Calculated properties

[binary-encounter-Bethe (BEB) theory on G0W0 levels//ωB97X-D3(BJ)] gaseous BrF5, name: bromine pentafluoride (remark: not checked against measurements): total electron impact ionisation cross-section at 15 eV = 0.0471 Å², total electron impact ionisation cross-section at 20 eV = 1.11 Å², total electron impact ionisation cross-section at 30 eV = 3.85 Å², total electron impact ionisation cross-section at 50 eV = 7.04 Å², total electron impact ionisation cross-section at 70 eV = 8.46 Å², total electron impact ionisation cross-section at 100 eV = 9.15 Å²